DFT-r2SCAN gives an In atom (neighbours O at 2.06, 2.10, 2.12 and 2.15 Å; H at 1.88 Å; nearest metal Ga at 3.18 Å; 1.88 Å from the defect) at interstitial H (charge -1; as H on metal; nearest metals In at 1.9 Å, In at 1.9 Å, In at 2.8 Å, In at 3.0 Å and In at 3.3 Å) in a-InGaO (In:Ga = 2:1) (remark: not checked against measurements; a learned potential made the glass; usually not the lowest form at this charge; includes a lasting rearrangement of the glass; without the cell's charged background, about 0.2 eV higher per unit of positive charge; with the core hole its sign may differ) an initial-state In 1s binding-energy shift (relative to its element's mean in the defect-free film) of -0.01 eV and an initial-state In 1s binding-energy shift (relative to the same atom without the defect) of -0.31 eV.
r2SCAN+rVV10 predicts that adsorption system of SiF4 on hydroxylated Al2O3(0001) (α phase), 15.3 bridging OH nm^-2 (coverage 0.73 per nm², intact) (remark: a bond of the surface opens) has a net Bader charge on the adsorbate of -0.06 e and a vacuum level shift on adsorption of 1.09 eV.
DFT-r2SCAN gives the O_N–v_N complex in wurtzite gallium nitride (charge 0) (remark: such values missed their lab check, which had only other elements) an initial-state Ga 2p binding-energy shift from the perfect crystal (one atom 1.0 Å from the defect's centre) of 0.32 eV, an initial-state Ga 2p binding-energy shift from the perfect crystal (one atom 1.9 Å from the defect's centre) of 0.25 eV, an initial-state Ga 2p binding-energy shift from the perfect crystal (mean over 2 atoms 2.5 Å from the defect's centre) of 0.35 eV, an initial-state Ga 2p binding-energy shift from the perfect crystal (mean over 2 atoms 3.2 Å from the defect's centre) of 0.04 eV and an initial-state Ga 2p binding-energy shift from the perfect crystal (one atom 3.4 Å from the defect's centre) of 0.25 eV.
harmonic transition-state theory on optB88-vdW//rev-vdW-DF2 predicts that H2O* dissociation to OH* + H* on the NiAl(110) surface exposing both Al and Ni (remark: the same calculation in rev-vdW-DF2 missed its lab check on barriers) has a log10 of the forward rate constant in s⁻¹ (200 °C) of 8.1, a log10 of the forward rate constant in s⁻¹ (300 °C) of 8.8, a log10 of the forward rate constant in s⁻¹ (400 °C) of 9.3, a log10 of the backward rate constant in s⁻¹ (300 °C, per site at unit coverages) of 3.9 and a log10 of the reaction probability per collision from the gas (300 °C) of -1.9.
DFT-r2SCAN predicts that the Al adatom on Al-terminated I4/mmm Al4Ca(112) (ideal cut, lowest-energy termination) (remark: not checked against measurements) has a Vineyard attempt frequency (along [-110]) of 36 THz and a magnitude of the saddle's imaginary frequency (along [-110]) of 1.0 THz.
r2SCAN-D4/SMD//B3LYP-D4 predicts that Sn-O scission by H3PO4(aq) in Sn(CH3)(OH)2-OSn(OH)2CH3 (Sn-oxo resist cluster model) (3 further explicit waters, etchant at 1 mol/L, a path on which the metal first binds the new group) (remark: this method missed its lab check; includes the metal's uptake of water; the metal may hold too few waters; forms with a further bridge, which can be much lower, were left out) has a Gibbs energy of the reactant complex relative to the separated reactants (25 °C) of -30.8 kJ/mol, a Gibbs energy of the first intermediate relative to the separated reactants (with the bond whole and a new group other than water on the metal, 25 °C) of -32.2 kJ/mol, a Gibbs energy of the second transition state relative to the separated reactants (3 H transfers, 25 °C) of -31.4 kJ/mol, a Gibbs energy of the second intermediate relative to the separated reactants (with the bond whole and a new group other than water on the metal, 25 °C) of -47.9 kJ/mol and a Gibbs energy of the product complex relative to the separated reactants (25 °C) of -40.4 kJ/mol.
LAK on r2SCAN geometries predicts that a Ga atom (bonded to 5 O; 3.20 Å from the defect) at interstitial H (charge -1; as H on metal; nearest metals Ga at 1.5 Å, Ga at 1.8 Å, Ga at 3.0 Å, Ga at 3.1 Å and Ga at 3.2 Å) in a-GaZnO (Ga:Zn = 5:1) (remark: such values missed their lab check; a learned potential made the glass; usually not the lowest form at this charge) has a quadrupole coupling C_Q of ⁷¹Ga of 16.5 MHz.
HSE06-D3(BJ)//r2SCAN+rVV10 gives the reaction C (adatom) + Si (top layer) → C (top layer) + Si (adatom) (incorporation of an adatom) on clean silicon (001) surface with a 2×1 reconstruction (2.36 nm² cell) (remark: not checked against measurements) an incorporation energy (negative if favourable) of -0.66 eV.
HSE06 ΔSCF on r2SCAN+rVV10 geometries gives a Si atom (bonded to 2 H and 2 Si) of gaseous trisilane (Si3H8) (isolated molecule) a core-level Si 2p3/2 binding energy (from the vacuum level, calibrated to one measured line) of 106.20 eV and a core-level Si 2p3/2 binding-energy shift (relative to Si bonded to 4 H in gaseous SiH4) of -0.90 eV.
transition-state theory on rev-vdW-DF2//r2SCAN+rVV10 predicts that the reaction O-H* + RuO4 → O-RuO3(OH)* on amorphous HfO2 with 6.7 OH/nm² (1.19 nm² cell, gas at 10 Pa) (remark: this method missed its lab check on sticking probabilities; a structure isn't fully relaxed; one patch of a glass that a learned potential made) has a Arrhenius activation energy of the reaction from the adsorbed state (250 °C) of 1.23 eV, a log10 of the rate constant of the reaction from the adsorbed state in s⁻¹ (250 °C) of -0.5 and a log10 of the forward rate per site in s⁻¹, ignoring the reverse reaction (250 °C) of -6.8.
RPBE//PBE0-D3(BJ) gives the gas-phase reaction Al(hfac)Cl2 → Al(hfac)Cl + Cl (hfac: hexafluoroacetylacetonate) (remark: not checked against measurements) a reaction enthalpy at 298 K of 413.7 kJ/mol.
PBEsol on rescaled r2SCAN geometries (VASP) gives substitutional Tl solute on the Ga site at a coherent (111) twin boundary in gallium arsenide (space group F-43m, cubic) (a rotation twin, charge 0) (remark: not checked against measurements) a segregation energy (on the site nearest the fault plane, negative if bound) of -0.029 eV.
rev-vdW-DF2 predicts that the AcBbA BcCaB → AcBbA CaAbC sliding pathway of bilayer α-In2Se3 with its four-coordinate sides face to face (under a vertical pressure of 1 GPa, sites lettered from the bottom, anions in capitals) (remark: not checked against measurements) has a 2D elastic constant C11 of one layer of 66.2 N/m and a 2D elastic constant C12 of one layer of 25.6 N/m.
PBE0-D3(BJ)//ωB97X-D3(BJ) predicts that the gas-phase dissociative ionization e⁻ + Zn(OH)(acac) → Zn(OH) + acac⁺ (rearranged) + 2 e⁻ (acac: acetylacetonato) (remark: not checked against measurements) has a thermochemical threshold energy at 0 K of 12.36 eV.
DFT-r2SCAN gives aluminum diffusion by exchange with a vacancy in tantalum carbide (space group Fm-3m, cubic) (on Ta's site, paired with a vacancy of Ta) (remark: this method missed its lab check) an activation energy of diffusion at a fixed vacancy concentration of 5.07 eV.
DFT-r2SCAN gives a Zn atom (neighbours O at 1.92, 1.95, 2.15 and 2.24 Å; H at 1.91 Å; nearest metal In at 2.76 Å; 1.9 Å from the defect) at an O vacancy holding one H (charge +1; as H on metal; the missing O was bonded to 3 In and 1 Zn; nearest metals Zn at 1.9 Å, In at 2.1 Å, In at 2.2 Å, In at 2.4 Å and In at 3.6 Å) in amorphous multicomponent oxide with In, Ga and Zn cations in a mole ratio of 4:1:1 (remark: not checked against measurements; a learned potential made the glass; without the cell's charged background, about 0.2 eV higher per unit of positive charge; with the core hole its sign may differ) an initial-state Zn 1s binding-energy shift (relative to its element's mean in the defect-free film) of 0.94 eV and an initial-state Zn 1s binding-energy shift (relative to the same atom without the defect) of 0.43 eV.
DD-r2SCAN gives the C_Si–H_i complex in diamond cubic silicon (space group Fd-3m, cubic) (net spin 0 μB at charge +1 and 1 μB at charge 0) a mass-weighted displacement ΔQ between the charge states (+1/0) of 0.98 amu^½ Å and a largest displacement of an atom between the charge states (+1/0) of 0.11 Å.
HSE06-D3(BJ)//r2SCAN+rVV10 predicts that a neutral C atom on As's site in clean (110) surface of AlAs (1.36 nm² cell) (remark: r2SCAN+rVV10 missed its lab check; its electronic state is in doubt; may include the trapping of the dopant's carrier) has a segregation energy from the sixth atomic layer to the top atomic layer (negative if favourable) of -0.31 eV, a segregation energy from the sixth atomic layer to the second atomic layer (negative if favourable) of -0.54 eV, a segregation energy from the sixth atomic layer to the third atomic layer (negative if favourable) of -0.13 eV and a segregation energy from the sixth atomic layer to the fourth atomic layer (negative if favourable) of -0.06 eV.
RPBE//rev-vdW-DF2 gives an adlayer of NO on Si-terminated NbSi2(10-12) (1.53 nm² cell) (remark: not checked against measurements; the surface itself rearranges) a mean adsorption energy per adsorbate (negative if bound) (3.9 per nm²) of -1.70 eV and a mean adsorption energy per adsorbate (negative if bound) (5.2 per nm²) of -1.66 eV.
DLPNO-CCSD(T)/CBS//B3LYP-D4 plus ωB97M-V/SMD solvation gives the aqueous reaction CH3C(O)OOH + SiF3(Si(SiH3)3) → CH3COOH + SiF3(OSi(SiH3)3) (undissociated molecules at 1 mol/L in pure water, no explicit solvent) (remark: checked against only a few measurements) a Gibbs energy of reaction at 25 °C of -510.7 kJ/mol.
ωB97X-D3(BJ) predicts that gaseous Ge(SiH3)4⁻ (doublet, anion of: tetrakis(silyl)germane) has a zero-point energy of 2.636 eV.
HSE06 (partly with r2SCAN force constants) + Boltzmann transport (3- and 4-phonon and isotope scattering) gives zinc-blende AlP (space group F-43m) (300 K, relaxation-time approximation) a phonon mean free path (below which 10% of the heat is carried) of 45 nm, a phonon mean free path (below which 50% of the heat is carried) of 210 nm and a phonon mean free path (below which 90% of the heat is carried) of 2300 nm.
RPBE//rev-vdW-DF2 gives decomposition of adsorbed CCHOH to adsorbed CHC and adsorbed OH on the Ru(0001) surface (remark: not checked against measurements) a reaction energy (each species adsorbed separately) of -0.22 eV.
r2SCAN+rVV10 gives adsorbed Co cluster of size n = 6 on Ag(111) (lowest form found, unreacted with the surface) (remark: this method missed its lab check; the reference is hcp Co, though this method puts fcc lower) an energy per atom relative to the bulk metal of 1.52 eV.